Calculated properties

the gas-phase oxidative addition Rh(C2H4)Cp + CH3CH2I → Rh(C2H4)(C2H5)CpI by ωB97X-D3(BJ) -> Hirshfeld charge on Rh in the product 0.38 e
gas-phase oxidative addition Rh(C2H4)2(acac) + H2O → RhH(C2H4)2(acac)(OH), acac: acetylacetonate by ωB97X-D3(BJ) -> Hirshfeld charge on Rh in the product 0.45 e